Computed values

Br bound to the Rh vacancy in cubic Al1 Rh1 (#221) (Br adjacent to 8 Al and 6 Rh, including the cost of creating the Rh vacancy, relative to gas-phase Br₂ and pure rhodium) was studied in r2SCAN meta-GGA (remark: not checked against measurements), where its heat of solution without zero-point correction equals 6.20 eV and its zero-point-corrected energy of solution ΔE_sol equals 6.21 eV.

Within RPBE on r2SCAN geometries, a Ni_N center in tetragonal N5 Ta4 (#87) (most favorable crystallographically distinct site, rich conditions limited only by the pure elements or spontaneous vacancies, no other intermetallics or compounds included) (remark: not checked against measurements) is found to have a Ni impurity formation energy in the Ta-rich limit, referenced to bulk Ni of 0.99 eV and a Ni impurity formation energy in the N-rich limit, referenced to bulk Ni of 2.40 eV.

Within r2SCAN meta-GGA, Si on Ti's site in RuTi (Pm-3m) (remark: not checked against measurements) is found to have a solution energy of Si relative to bulk Si and bulk Ti of -0.16 eV.

Within PBEsol on r2SCAN geometries, Re on Al's site in Mo3Al (Pm-3n) (rich limits set by the pure elements or spontaneous vacancies, ignoring other compounds) (remark: not checked against measurements) is found to have a Re impurity formation energy in the Mo-rich limit, referenced to bulk Re of 0.62 eV and a Re impurity formation energy in the Al-rich limit, referenced to bulk Re of 1.58 eV.

Interstitial Na in Ta5N6 (P63/mcm) was studied in RPBE on r2SCAN geometries (remark: not checked against measurements), where its dissolution energy of Na, referenced to bulk Na equals 0.90 eV.

interstitial Pd in amorphous Hf₄₁Si₁₁N₄₈ (starting positions at the largest voids, after relaxation, mean over sites) was studied in r2SCAN meta-GGA (remark: not checked against measurements; a learned potential made the glass), where its heat of solution relative to bulk Pd equals -0.51 eV.

Within PBE0-D3(BJ) on r2SCAN+rVV10 geometries, one H2 molecule in non-crystalline GeSe (min.-energy site, 1 cell, d(center–nearest atom) = 3.42 Å in pristine glass, min. contact d(H···Se) = 3.21 Å) (remark: not checked against measurements; a learned potential made the glass) is found to have an insertion energy (from the gas phase, negative when bound) of -0.17 eV.

Within PBEsol on r2SCAN geometries, Si on N's site in VN (P-6m2) (remark: not checked against measurements) is found to have a heat of solution of silicon (references: bulk Si, N₂) of 6.77 eV.